DFT results

We ran r²SCAN on the (411) surface of Ti4Sb3 [I-43d, no. 220] and found that its surface energy σ is 1.18 J/m^2.